When TaSiC2 (#186) is calculated with HSE06 (remark: doubtful: it includes the strain energy of another functional's geometry), the energy of formation is 0.1 eV/atom. When Ru3Si (#123) is calculated with PBEsol, the volume is 13 Å³/atom.